Calculated properties

crystal & space group & case & functional & remark & activation energy for Nb-vacancy-mediated diffusion at equilibrium under Nb-rich conditions, referenced to the most stable site [eV] & equilibrium activation energy for diffusion by the N vacancy mechanism, relative to its most stable site (Nb-rich limit) [eV] & equilibrium activation energy for diffusion by the Nb vacancy mechanism, relative to its most stable site (N-rich limit) [eV] & activation energy for N-vacancy-mediated diffusion at equilibrium under N-rich conditions, referenced to the most stable site [eV] \\
\hline
NbN & P-6m2 & dissolved Cu, rich limits set by the pure elements or spontaneous vacancies, ignoring other compounds & optB86b-vdW on r2SCAN geometries & the same calculation in r2SCAN missed its lab check & 5.66 & 5.38 & 2.98 & 13.39 \\